Computed values

- Pd (Fm-3m), Si substituting for Pd, 1 in 27: OFR2 density of states N(E) averaged over approximately E$_F$ ± 0.4 eV 1.490 states/eV per atom
- Y$_2$ScIn$_3$Se$_6$ (C2/m), (010)-oriented surface, 12.0 Å film: DFT (r2SCAN) electron affinity 2.9 eV
- MnPt$_8$ (I4/mmm), neutral C in an interstitial position (C$_{i}$), 27-atom cell, Mn-rich: DFT (PBEsol) ΔE$_f$ 2.1 eV
- Ga6P2As3Sb (Pmm2), In substituting for Ga (site 1 of 4), 1 in 12: WC (remark: doubtful: it includes the strain energy of another functional's geometry) substitution energy E$_{sub}$ 0.4 eV
- CuAlSSe (Ama2): hybrid DFT (HSE06) computed band-gap energy 1.3 eV
- GaAl4P4As (I-4): DFT (r2SCAN) unit-cell parameter a 8.716 Å, c-axis length 5.513 Å
- IrPd3Ge2Si2 (Pm): r2SCAN-L density of states N(E) averaged over approximately E$_F$ ± 0.4 eV 0.263 states/eV per atom
- ZnPS$_3$ (P$\bar{1}$): r2SCAN+D3(BJ) (remark: doubtful) m$_h$* (harmonic average over directions) 1.072 m_e